Within PBEsol + Kubo-Greenwood, randomly distributed Si_Al substitutional defects in Al2Cu (I4/mcm) (11.9 defects per 100 lattice sites, i.e. 18% of the Al sublattice, static lattice, directionally averaged) is found to have a residual resistivity of 12.4 μΩ cm and a residual resistivity per defect concentration of 1.0 μΩ cm per % of sites. Mn replacing Cu at the Σ5 [001](310) symmetrical tilt boundary of fcc Cu (0 K tensile test normal to the grain boundary with no lateral cell relaxation, one Mn atom for every 0.20 nm² of boundary, 40-site bicrystal model measuring 3.6 Å in its narrowest direction with a boundary every 12 Å) was studied in r2SCAN, where its largest atomic magnetic moment (at the highest normal stress) equals 4.3 μB. Within ωB97M-V//ωB97X-D3(BJ), the gas-phase dissociative ionization e⁻ + PdCl2(cod) → PdCl2⁺ + cod + 2 e⁻ (cod: 1,5-cyclooctadiene) (remark: not checked against measurements) is found to have a thermochemical threshold energy at 0 K of 13.27 eV. Substitutional lead on the carbon site in zinc-blende SiC (net charge: +3, number of unpaired electrons: 3) was studied in r2SCAN, where its displacement of Pb from the lattice site equals 0.00 Å. Pt substituting for Ru at the (10-11) coherent twin boundary in Ru (P6_3/mmc) was studied in r2SCAN (remark: not checked against measurements; the reference site may not be converged), where its segregation energy (on the tighter site in the fault plane, negative if bound) equals -0.007 eV and its segregation energy (on the lowest site near the fault, negative if bound) equals -0.054 eV. mercury-doped InP (F-43m) with a dopant concentration of 6.1×10²⁰ atoms/cm³ (3.12% of the indium replaced) (periodically arranged neutral impurities, cell dimensions from r2SCAN+rVV10 for the undoped crystal, no spin-orbit interaction) was studied in HSE06 on r2SCAN geometries (remark: this method missed its lab check), where its rise of the absorption edge (undoped host with as many holes in rigid bands) equals 0.337 eV, its optical effective mass (undoped host with as many holes in rigid bands) equals 0.496 m_e and its unscreened plasma energy (undoped host with as many holes in rigid bands) equals 1.31 eV. Within HSE06, Re on Al's site in luzonite Ga3AlAs4 (P-43m) (an ordered alloy) (remark: spin-orbit coupling matters here, and is left out; less sure for a partly filled d or f shell; a charge may not be stable) is found to have a transition level above valence band (0/-1) of 1.66 eV and a transition level below conduction band (0/-1) of 0.01 eV. the reaction AlH(CH3)2* → AlH(CH3)* + CH3* on Al/Ir-terminated IrAl(110) precovered with 9.8 F per nm² (in-plane cell area 1.02 nm²) was studied in optB88-vdW//rev-vdW-DF2 (remark: the same calculation in rev-vdW-DF2 missed its lab check on clean surfaces' barriers; the layer has a lower arrangement that the search missed; the saddle has no imaginary mode on a rigid slab; the surface itself rearranges; the layer rearranges into a higher form than its reference, and a lower one may exist; the search may have missed a lower arrangement of the layer; may include a further rebuilding of the surface), where its energy of the transition state relative to the gas-phase reactant equals -3.72 eV. Within LAK on r2SCAN geometries, an O atom (bonded to 1 Ga and 3 Zn; 3.90 Å from the defect) at interstitial H (charge -1; as a hydroxyl; nearest metals Ga at 2.5 Å, Zn at 2.6 Å, Zn at 2.7 Å, Ga at 2.7 Å and Ga at 3.6 Å) in amorphous oxide of Ga and Zn in the atomic ratio 1:1 (remark: such values missed their lab check; a learned potential made the glass; metals trap two of the electrons; includes a lasting rearrangement of the glass) is found to have a quadrupole coupling C_Q of ¹⁷O of 1.72 MHz. Within DD-PBE0 on HSE06 geometries, substitutional silicon on the aluminum site neighboring substitutional scandium on the aluminum site in 2H-AlN (charge 0, spin 1/2, about C1 symmetry, nucleus: Al with 4 N at 1.87 to 1.90 Å, 5.29 Å from the atom with the most spin) is found to have a quadrupole coupling eQVzz/h of ²⁷Al of 2.55 MHz and a net spin on the atom (in its Voronoi cell) of 0.007 electrons. Within harmonic transition-state theory on r2SCAN+rVV10//rev-vdW-DF2, the reaction AlH2F* → AlHF* + H* on Al-terminated NiAl(100) (remark: the same calculation in rev-vdW-DF2 missed its lab check on barriers) is found to have a log10 of the forward rate constant in s⁻¹ (200 °C) of 8.5, a log10 of the forward rate constant in s⁻¹ (300 °C) of 9.3, a log10 of the forward rate constant in s⁻¹ (400 °C) of 10.0, a log10 of the backward rate constant in s⁻¹ (300 °C, per site at unit coverages) of 8.0 and a log10 of the reaction probability per collision from the gas (300 °C) of 0.0. An O atom (bonded to 4 Zn; 3.40 Å from the defect) at an O vacancy holding one H (charge -1; as H on metal; the missing O was bonded to 4 Zn; nearest metals Zn at 1.6 Å, Zn at 1.7 Å, Zn at 1.7 Å, Zn at 2.2 Å and Zn at 3.5 Å) in amorphous Ga-Zn oxide (Ga:Zn = 1:5) was studied in r2SCAN (remark: such values missed their lab check; a learned potential made the glass; metals trap two of the electrons, and in HSE06 such forms are almost never as stable as charge +1), where its quadrupole coupling C_Q of ¹⁷O equals 4.73 MHz and its field-gradient asymmetry η equals 0.55. Vacancy-mediated migration of yttrium in AlV2C (P6_3/mmc) (Al-site substitutional–vacancy pair, vacancy also on the Al site) was studied in r2SCAN (remark: not checked against measurements; an upper bound; activation energies built on it missed their lab check), where its migration barrier (within the (001) plane) equals 0.91 eV and its top of the highest hop in which the guest moves (above the lowest guest-vacancy pair) equals 0.28 eV. the transfer of one chlorine atom from AlCl3* to the surface, leaving AlCl2*, on CoAl(110) (Al/Co-terminated, 6.6 preadsorbed CO/nm²) (in-plane cell area 0.91 nm²) was studied in r2SCAN+rVV10//rev-vdW-DF2 (remark: the same calculation in rev-vdW-DF2 missed its lab check on clean surfaces' barriers; the saddle has no imaginary mode on a rigid slab; the layer rearranges into a higher form than its reference, and a lower one may exist; the slab's lower magnetic state isn't used), where its energy of the transition state relative to the gas-phase reactant equals -0.44 eV and its energy of the transition state less that on the clean surface, both relative to the gas equals 1.43 eV. Within PBEsol on r2SCAN+rVV10 geometries, perovskite (PbTiO3)_8 containing 2 substitutional Zr at Ti positions (single SQS realization in space group P4mm, no external stress, a ≤ b ≤ c in the pseudocubic frame) (remark: not checked against measurements; functionals give different forms of the perovskite cell) is found to have a mean Born effective charge of Ti along a of 5.74 e, a mean Born effective charge of Ti along b of 5.74 e, a mean Born effective charge of Ti along c of 5.04 e, a mean Born effective charge of O along a of -3.19 e, a mean Born effective charge of O along b of -3.19 e and a mean Born effective charge of O along c of -2.83 e. Within ωB97M-V//r2SCAN+rVV10, the reaction Zr* + F* + HBr(g) → ZrBr* + HF(g) at the added Zr atom (originally bonded to 6 F) on β-ZrF4(100) with one extra ZrF4 unit (surface area of 1.54 nm² per cell) (remark: not checked against measurements) is found to have a reaction energy of the ligand's uptake of 0.30 eV. Within PBEsol, tetragonal (P42/nmc) ZrO2 with Zn on 3.12% of the cation sites and compensating vacancies on 1.56% of the O sites (clamped to the polar phase's (111) plane at -2% biaxial strain, in its own lowest orientation, one quasi-random Zr31ZnO63 cell) (remark: the same calculation in r2SCAN+rVV10 missed its lab check) is found to have an energy relative to the polar Pca21 film of -4.8 meV per formula unit. a bilayer of GaSe-type Ga2SSe (S-Ga-Ga-Se from the bottom) on H-MoTe2 in AbA BccB stacking (sites lettered from the bottom, anions in capitals, strained to a common lattice) was studied in rev-vdW-DF2 (remark: not checked against measurements; sensitive to the choice of valence shells), where its interlayer spacing between the facing atomic planes equals 3.252 Å. A tellurium vacancy in sphalerite-type CdTe (spin-polarized, total moment 1 μB at charge state +1 and 0 μB at charge state 0) was studied in r2SCAN (remark: one charge is never the lowest (negative U); one vibration describes it poorly; such values missed their lab check), where its effective phonon energy (charge +1, along the +1/0 configuration coordinate) equals 5 meV, its Huang Rhys factor (charge 0, from the geometry of charge +1) equals 86 and its effective phonon energy (charge 0, along the +1/0 configuration coordinate) equals 13 meV. Within HSE06, a palladium interstitial defect in hafnon (HfSiO4) (remark: a lower state may be missing; a further charge may be stable; the carriers may be the host's own; a charge may not be stable; this method missed its lab check) is found to have a lowest stable charge of -4 e. Dissolved Rh in RuTi (Pm-3m) (rich limits set by the pure elements or spontaneous vacancies, ignoring other compounds) was studied in RPBE on r2SCAN geometries (remark: the same calculation in r2SCAN missed its lab check; this route is in doubt), where its equilibrium activation energy of diffusion by Ru vacancies, from its most stable site (Ru-rich) equals 6.34 eV, its equilibrium activation energy of diffusion by Ti vacancies, from its most stable site (Ru-rich) equals 5.23 eV, its equilibrium activation energy of diffusion by Ru vacancies, from its most stable site (Ti-rich) equals 4.86 eV and its equilibrium activation energy of diffusion by Ti vacancies, from its most stable site (Ti-rich) equals 9.67 eV. An O atom (bonded to 1 H at 1.02 Å, 1 Si at 1.67 Å and 1 In at 2.20 Å; bonded to the added H; 1.7 Å into the amorphous SiO2 from the interface) at an O vacancy with added H (charge +1; 1.3 Å into the amorphous SiO2 from the interface) in a stack of amorphous SiO2 on amorphous InGaZnO4 was studied in r2SCAN ΔSCF on HSE06 geometries (remark: atoms' shifts narrowly missed their lab check; one small model of the interface; includes a wider rearrangement of the stack; atoms move off their sites; the passivant doesn't stay bonded at the defect; a lower structure may be missing), where its core-level O 1s binding-energy shift (relative to the same atom without the defect) equals 1.39 eV. Within LAK on r2SCAN geometries, a Zn atom (bonded to 4 O; 3.73 Å from the defect) (the lower in coupling of 2 such) at interstitial H (charge -1; as H on metal; nearest metals Ga at 1.6 Å, In at 1.9 Å, Zn at 2.7 Å, Zn at 3.0 Å and Ga at 3.2 Å) in amorphous 2:1:3 indium-gallium-zinc oxide (remark: such values missed their lab check; a learned potential made the glass; usually not the lowest form at this charge; the sign means little, as η is near 1) is found to have a quadrupole coupling C_Q of ⁶⁷Zn of -25.9 MHz. the gas-phase proton-transfer reaction Ti(CH3O)3F + CH3OH → Ti(CH3O)4 + HF was studied in r2SCAN-D4//ωB97X-D3(BJ) (remark: the same calculation in ωB97M-V missed its lab check on activation energies; the saddle lies below the separated products), where its activation enthalpy at 298 K (from separated reactants, singlet path) equals 6.1 kJ/mol.